First-principles data

Q: What does rMS-RPBEl give for a neutral C vacancy (site 1 of 3) in Hf5ZrC6 [P-3m1] (36-atom cell)?
A: The density of states within about 0.4 eV of the Fermi energy is 0.146 states/eV per atom.

Task: estimate the GGA-PBEsol result for neutral Zn on the In site in Ti4ZnInN2 [P-6m2] (32-atom cell).
Answer: density of states within about 0.4 eV of the Fermi energy 0.478 states/eV per atom

Task: estimate the GGA-PBEsol result for a Nb atom occupying a Ti lattice site (site 3 of 3) in ordered Hf0.5Ti1.5AlC [P3m1] (1 in 12).
Answer: density of states within about 0.4 eV of the Fermi energy 0.378 states/eV per atom

Q: What does r²SCAN give for Sc4MnAl3 [P4/mmm]?
A: The density of states within about 0.4 eV of the Fermi energy is 0.599 states/eV per atom, the spin polarization near the Fermi level is -23.87 % and the highest spin moment of any atom is 3.721 μ_B.

Task: estimate the r2SCAN+D3(BJ) result for a vanadium atom occupying a Nb lattice site in 2H-NbSe2 (1 in 8).
Answer: density of states within about 0.4 eV of the Fermi energy 0.347 states/eV per atom, spin polarization near the Fermi level -22.61 %, cell spin magnetic moment 5.767 μ_B and highest spin moment of any atom 1.597 μ_B

Q: What does LDA (VWN) give for VCr5 [Cmmm]?
A: The density of states within about 0.4 eV of the Fermi energy is 0.651 states/eV per atom.

Q: What does GGA-PBEsol give for a Co atom occupying a Pt lattice site in L12 Pt3Sn [Pm-3m] (1 in 24)?
A: The density of states within about 0.4 eV of the Fermi energy is 0.398 states/eV per atom, the spin polarization near the Fermi level is -19.74 % and the highest spin moment of any atom is 1.243 μ_B.

Q: What does N12 give for a Re atom occupying a Ga lattice site in full-Heusler Co2MnGa (12.5% Re)?
A: The density of states within about 0.4 eV of the Fermi energy is 0.568 states/eV per atom, the cell spin magnetic moment is 36 μ_B and the highest spin moment of any atom is 2.892 μ_B.

Q: What does PBEsol+D3(BJ) give for MgCu4Bi [F-43m]?
A: The density of states within about 0.4 eV of the Fermi energy is 0.306 states/eV per atom.

Q: What does r2SCAN+D3(BJ)+SOC give for YPd8Ga4 [C2/m]?
A: The density of states within about 0.4 eV of the Fermi energy is 0.390 states/eV per atom.

Q: What does OFR2 give for a neutral Al vacancy (next to 9 Al, 2 La and 1 Pd) in LaPdAl11 [P-1] (26-atom cell)?
A: The density of states within about 0.4 eV of the Fermi energy is 0.435 states/eV per atom.

Q: What does r2SCAN-L give for a Ta atom occupying a vanadium lattice site (site 1 of 3) in TiV3O8 [P1] (1 in 9)?
A: The density of states within about 0.4 eV of the Fermi energy is 0.269 states/eV per atom, the spin polarization near the Fermi level is 98.32 %, the cell spin magnetic moment is 9 μ_B and the highest spin moment of any atom is 1.296 μ_B.

Q: What does r2SCAN+SOC give for AgIn5 [I4/mcm]?
A: The density of states within about 0.4 eV of the Fermi energy is 0.376 states/eV per atom.

Q: What does r2SCAN+rVV10 give for a Ni atom occupying an In lattice site in NaCl-type InAs (1 in 16)?
A: The density of states within about 0.4 eV of the Fermi energy is 0.470 states/eV per atom.

Task: estimate the HSE result for a neutral Ti vacancy (site 3 of 4) in Ti3Te5 [P-1] (32-atom cell).
Answer: density of states within about 0.4 eV of the Fermi energy 0.425 states/eV per atom

Task: estimate the r2SCAN+SOC result for Au8MgIn15 [F-43m] (remark: doubtful).
Answer: density of states within about 0.4 eV of the Fermi energy 0.292 states/eV per atom